Within vdW-DF-cx, half-Heusler CoTiSb (F-43m, #216) is found to have an elastic modulus C33 of 282 GPa, an elastic modulus C44 of 71.4 GPa and an elastic modulus C66 of 71.4 GPa. Within rVV10, chalcopyrite GaCuS2 is found to have an elastic modulus C33 of 103 GPa, an elastic modulus C44 of 46.8 GPa and an elastic modulus C66 of 48.1 GPa.